Ba$_{2}$As$_{6}$O$_{11}$ in P1, #1 by DFT (r2SCAN) (remark: signs depend on the cell's orientation) => second-harmonic coefficient (d22) 1.42 pm/V, second-harmonic coefficient (d32) 1.39 pm/V, second-harmonic coefficient (d23) 0.81 pm/V, second-harmonic coefficient (d11) -0.81 pm/V, second-harmonic coefficient (d13) -0.38 pm/V, second-harmonic coefficient (d33) 0.37 pm/V